## tetragonal AgZn4(001) [I4/mmm], t_film = 9.6 Å
DFT-r2SCAN results
work function Φ: 4.28 eV

## Zr5TiC6 [P-1]
PBEsol+DMFT results
largest paramagnetic-state d-shell local moment at long times: 0.000 μ_B
highest instantaneous on-site magnetic moment of the d electrons: 1.475 μ_B

## rhombohedral KB2SbO6 [R-3], neutral lithium interstitial, 40-atom cell, μi = μi(pure element)
BLYP results
remark: doubtful: it includes the strain energy of another functional's geometry
defect formation energy: -1.20 eV

## tetragonal AgCuZnGeTe4 [I-4]
DFT-PBEsol results
B0: 52 GPa